Computed values

We ran MACE-MPA-0 (machine-learned potential) on MgPbS2 (Pmmn) (+1% uniaxial strain along [100]) and found that its mean atomic volume is 22.7 Å³ per atom.
When half-Heusler ScPtSb is calculated with r²SCAN, the mean atomic volume is 21.4 Å³ per atom.